Calculated properties

P63mc 4H-SiC with 1.56% substitution of C by Te (7.6×10²⁰ cm⁻³), periodic array of neutral dopants, hexagonal site beside 4 Si, at the undoped r2SCAN lattice, site symmetry m, no SOC
functional: HSE06 on r2SCAN geometries
remark: not checked against measurements; another form is close in energy, and other methods may prefer it
shift on doping of the lowest level into which the conduction band edge splits: -1.171 eV
spectral weight of the lowest level into which the conduction band edge splits: 12 %
shift on doping of the second-lowest level into which the conduction band edge splits: -0.120 eV
spectral weight of the second-lowest level into which the conduction band edge splits: 16 %
shift on doping of the third-lowest level into which the conduction band edge splits: -0.028 eV
spectral weight of the third-lowest level into which the conduction band edge splits: 58 %

Cl-doped 2H-WS2 (P63/mmc, 6.25% of S sites substituted, 2.3×10²¹ cm⁻³), bulk, neutral dopants in a periodic supercell, pristine r2SCAN+rVV10 lattice constants, 3m site symmetry, SOC neglected
functional: LAK on r2SCAN+rVV10 geometries
remark: not checked against measurements; another form is close in energy, and other methods may prefer it; its carriers are neither clearly free nor bound
shift on doping of the lowest level into which the conduction band edge splits (majority spin): -0.591 eV
spectral weight of the lowest level into which the conduction band edge splits (majority spin): 18 %
shift on doping of the second-lowest level into which the conduction band edge splits (majority spin): -0.238 eV
spectral weight of the second-lowest level into which the conduction band edge splits (majority spin): 32 %
shift on doping of the third-lowest level into which the conduction band edge splits (majority spin): -0.149 eV
spectral weight of the third-lowest level into which the conduction band edge splits (majority spin): 26 %

3C-SiC (F-43m) with S on 6.25% of the Si sites (3.0×10²¹ cm⁻³), periodic array of neutral dopants, at the undoped r2SCAN lattice, site symmetry 3m, no spin-orbit coupling
functional: DFT-r2SCAN
remark: not checked against measurements; another form is close in energy, and other methods may prefer it; the conduction band edge is ill-defined
shift on doping of the lowest level into which the conduction band edge splits: -1.669 eV
spectral weight of the lowest level into which the conduction band edge splits: 8 %
shift on doping of the second-lowest level into which the conduction band edge splits: -0.888 eV
spectral weight of the second-lowest level into which the conduction band edge splits: 8 %
shift on doping of the third-lowest level into which the conduction band edge splits: 0.082 eV
spectral weight of the third-lowest level into which the conduction band edge splits: 65 %

Ge (Fd-3m) with O on 3.12% of the Ge sites (1.4×10²¹ cm⁻³), periodic array of neutral dopants, at the undoped r2SCAN lattice, site symmetry mm2, no spin-orbit coupling, conduction band edge taken at L
functional: TASK on r2SCAN geometries
remark: not checked against measurements; the host is distorted throughout the cell; another form is close in energy, and other methods may prefer it; its carriers are neither clearly free nor bound; the conduction band edge is ill-defined
shift on doping of the lowest level into which the conduction band edge splits: -0.311 eV
spectral weight of the lowest level into which the conduction band edge splits: 20 %
shift on doping of the second-lowest level into which the conduction band edge splits: 0.155 eV
spectral weight of the second-lowest level into which the conduction band edge splits: 24 %
shift on doping of the third-lowest level into which the conduction band edge splits: 0.200 eV
spectral weight of the third-lowest level into which the conduction band edge splits: 15 %

Ge-substituted GaSb (F-43m, 3.12% Ge occupancy on the Ga site, 5.5×10²⁰ cm⁻³), ordered neutral dopants, r2SCAN+rVV10 lattice parameters of the pristine host, spin-orbit coupling neglected
functional: TASK on r2SCAN geometries
remark: not checked against measurements
shift on doping of the lowest level into which the conduction band edge splits: -0.323 eV
spectral weight of the lowest level into which the conduction band edge splits: 41 %
shift on doping of the second-lowest level into which the conduction band edge splits: 0.055 eV
spectral weight of the second-lowest level into which the conduction band edge splits: 56 %

BP (space group F-43m) doped with Mg to 1.3×10²¹ cm⁻³ (3.12% substitution of B), periodically repeated neutral dopants, lattice constants fixed at the undoped r2SCAN values, no SOC
functional: LAK on r2SCAN geometries
remark: not checked against measurements; its carriers are neither clearly free nor bound
shift on doping of the lowest level into which the conduction band edge splits: 0.072 eV
spectral weight of the lowest level into which the conduction band edge splits: 84 %
shift on doping of the second-lowest level into which the conduction band edge splits: 0.216 eV
spectral weight of the second-lowest level into which the conduction band edge splits: 9 %

MgZnO2:Ge (space group Pmc2₁) with Ge substituting 12.5% of Mg, [Ge_Mg] = 2.6×10²¹ cm⁻³, neutral dopants arranged periodically in an ordered alloy, fixed undoped r2SCAN cell, without spin-orbit interaction
functional: LAK on r2SCAN geometries
remark: not checked against measurements; the host is distorted throughout the cell; the conduction band edge is ill-defined
shift on doping of the lowest level into which the conduction band edge splits: -1.831 eV
spectral weight of the lowest level into which the conduction band edge splits: 34 %
shift on doping of the second-lowest level into which the conduction band edge splits: 0.822 eV
spectral weight of the second-lowest level into which the conduction band edge splits: 59 %

MgZnO2:Ge (Pmc2₁, No. 26) with Ge substituting for 3.12% of the Zn (6.6×10²⁰ cm⁻³), ordered alloy, charge-neutral dopants repeated periodically, cell at the pristine-host r2SCAN lattice, dopant site symmetry m (Cs), spin-orbit omitted
functional: DFT-r2SCAN
remark: not checked against measurements; another form is close in energy, and other methods may prefer it; the conduction band edge is ill-defined
shift on doping of the lowest level into which the conduction band edge splits: -1.171 eV
spectral weight of the lowest level into which the conduction band edge splits: 19 %
shift on doping of the second-lowest level into which the conduction band edge splits: 0.232 eV
spectral weight of the second-lowest level into which the conduction band edge splits: 78 %

2H-WSe2 (P63/mmc) substitutionally doped with hafnium to 6.7×10²⁰ cm⁻³ (4.17% of the tungsten sites), layered bulk, neutral dopants in a periodic supercell, undoped r2SCAN+rVV10 lattice parameters, without SOC
functional: HSE06 on r2SCAN+rVV10 geometries
remark: not checked against measurements; its carriers are neither clearly free nor bound
shift on doping of the lowest level into which the conduction band edge splits: -0.017 eV
spectral weight of the lowest level into which the conduction band edge splits: 37 %
shift on doping of the second-lowest level into which the conduction band edge splits: 0.054 eV
spectral weight of the second-lowest level into which the conduction band edge splits: 30 %
shift on doping of the third-lowest level into which the conduction band edge splits: 0.122 eV
spectral weight of the third-lowest level into which the conduction band edge splits: 23 %

Mo-doped cubic SrTiO3 (Pm-3m) with 6.25% of the Ti sites substituted (1.0×10²¹ cm⁻³), periodic array of neutral dopants, at the undoped r2SCAN lattice, site symmetry m-3m, no spin-orbit coupling
functional: LAK on r2SCAN geometries
remark: not checked against measurements; another form is close in energy, and other methods may prefer it; its carriers are neither clearly free nor bound; the conduction band edge is ill-defined
shift on doping of the lowest level into which the conduction band edge splits (majority spin): -0.583 eV
spectral weight of the lowest level into which the conduction band edge splits (majority spin): 44 %
shift on doping of the second-lowest level into which the conduction band edge splits (majority spin): 0.097 eV
spectral weight of the second-lowest level into which the conduction band edge splits (majority spin): 45 %
shift on doping of the third-lowest level into which the conduction band edge splits (majority spin): 0.725 eV
spectral weight of the third-lowest level into which the conduction band edge splits (majority spin): 10 %

2H-WS2 (P63/mmc) substitutionally doped with fluorine to 3.7×10²⁰ cm⁻³ (1% of the sulfur sites), bulk, supercell with neutral dopants, fixed undoped r2SCAN+rVV10 lattice, Wyckoff site symmetry m, spin-orbit coupling omitted
functional: TASK on r2SCAN+rVV10 geometries
remark: not checked against measurements; another form is close in energy, and other methods may prefer it
shift on doping of the lowest level into which the conduction band edge splits (minority spin): -0.026 eV
spectral weight of the lowest level into which the conduction band edge splits (minority spin): 63 %
shift on doping of the second-lowest level into which the conduction band edge splits (minority spin): 0.026 eV
spectral weight of the second-lowest level into which the conduction band edge splits (minority spin): 31 %

Te-substituted AlAs (F-43m, 1.56% Te occupancy on the As site, 3.4×10²⁰ cm⁻³), periodically repeated neutral dopants, lattice constants fixed at the undoped r2SCAN values, no SOC
functional: HSE06 on r2SCAN geometries
remark: not checked against measurements
shift on doping of the lowest level into which the conduction band edge splits: -0.111 eV
spectral weight of the lowest level into which the conduction band edge splits: 33 %
shift on doping of the second-lowest level into which the conduction band edge splits: -0.014 eV
spectral weight of the second-lowest level into which the conduction band edge splits: 67 %

2H-MoTe2 (P63/mmc) with Se on 6.25% of the Te sites (1.6×10²¹ cm⁻³), bulk layered crystal, periodic array of neutral dopants, at the undoped r2SCAN+rVV10 lattice, no spin-orbit coupling
functional: r2SCAN on r2SCAN+rVV10 geometries
remark: not checked against measurements
shift on doping of the lowest level into which the conduction band edge splits: 0.007 eV
spectral weight of the lowest level into which the conduction band edge splits: 84 %
shift on doping of the second-lowest level into which the conduction band edge splits: 0.114 eV
spectral weight of the second-lowest level into which the conduction band edge splits: 14 %

Ge (Fd-3m) substitutionally doped with 1.4×10²¹ cm⁻³ S (3.12 at.%), non-SOC calculation, ordered array of neutral impurities, host at its undoped r2SCAN lattice constants, conduction band edge defined at L
functional: HSE06 on r2SCAN geometries
remark: not checked against measurements; its carriers are neither clearly free nor bound; the conduction band edge is ill-defined
shift on doping of the lowest level into which the conduction band edge splits: -0.891 eV
spectral weight of the lowest level into which the conduction band edge splits: 20 %
shift on doping of the second-lowest level into which the conduction band edge splits: -0.067 eV
spectral weight of the second-lowest level into which the conduction band edge splits: 72 %

BAs (space group F-43m) doped with Te to 1.1×10²¹ cm⁻³ (3.12% substitution of As), periodically repeated neutral dopants, lattice constants fixed at the undoped r2SCAN values, no SOC
functional: DFT-r2SCAN
remark: not checked against measurements
shift on doping of the lowest level into which the conduction band edge splits: -0.111 eV
spectral weight of the lowest level into which the conduction band edge splits: 81 %
shift on doping of the second-lowest level into which the conduction band edge splits: -0.029 eV
spectral weight of the second-lowest level into which the conduction band edge splits: 18 %

Cl-substituted γ-InSe (R3m, 6.25% Cl on the Se site, 1.1×10²¹ cm⁻³), bulk layered crystal, periodic array of neutral dopants, site bound to 3 In within the top half of its layer (z axis), at the pristine r2SCAN+rVV10 lattice, spin-orbit coupling not included
functional: TASK on r2SCAN+rVV10 geometries
remark: not checked against measurements; its carriers are neither clearly free nor bound; the conduction band edge is ill-defined
shift on doping of the lowest level into which the conduction band edge splits (majority spin): -0.630 eV
spectral weight of the lowest level into which the conduction band edge splits (majority spin): 27 %
shift on doping of the second-lowest level into which the conduction band edge splits (majority spin): 0.024 eV
spectral weight of the second-lowest level into which the conduction band edge splits (majority spin): 69 %